According to GGA-PBE, a neutral Al vacancy in wurtzite AlP in #186 (supercell of 36 atoms, under aluminum-rich conditions) (remark: doubtful: it includes the strain energy of another functional's geometry) has an E$_f$ of 4.91 eV. At the GGA-PBEsol level, a neutral Sn-on-Ni antisite in Zr2PdNiSn2 in R3m (24-atom cell, from the pure elements) shows an E$_f$ of 4.15 eV. At the GGA-PBE level, a neutral Sn vacancy in titanium tin sulfide (TiSnS$_4$) in #10 (pure-element reservoirs, 24-atom supercell) (remark: doubtful: it includes the strain energy of another functional's geometry) shows an E$_f$ of 2.53 eV. At the r²SCAN level, a neutral Al-on-Ga antisite defect (site 2 of 2) in indium gallium aluminum nitride (In$_3$Ga$_2$Al$_3$N$_8$) in #156 (pure-element reservoirs, 48-atom supercell) shows an E$_f$ of -1.93 eV. According to AM05, a neutral In vacancy in AuCu3-type ScIn3 in Pm-3m (32-atom cell, Sc-rich) (remark: doubtful: it includes the strain energy of another functional's geometry) has an E$_f$ of 0.23 eV. According to LDA, a neutral N vacancy in zinc-blende GaN in F-43m (32-atom cell, N-rich) has an E$_f$ of 4.42 eV. According to PBE+D3(BJ), a neutral native C interstitial in Ge$_7$C in #215 (supercell of 32 atoms, under carbon-rich conditions) (remark: doubtful: it includes the strain energy of another functional's geometry) has an E$_f$ of 2.13 eV. At the GGA-PBEsol level, a neutral Th vacancy in ThRhAl intermetallic in #157 (pure-element reservoirs, 27-atom supercell) shows an E$_f$ of 3.90 eV.